Simulation summary

At the DFT-PBEsol level, CsRbO (space group I$\bar{4}$m2, No. 119) (at a (001) biaxial strain of -0.5%) shows a cell length a of 4.850 Å and a c-axis length of 6.875 Å.
At the PBEsol+D3 level, a neutral selenium antisite on the bismuth site (SeBi) (next to 1 S and 5 Se) in ordered AgBiSe$_{1.75}$S$_{0.25}$ (space group R3m, No. 160) (vs. pure elements, 32 atoms/cell) (remark: doubtful: it includes the strain energy of another functional's geometry) shows a formation energy of 1.63 eV.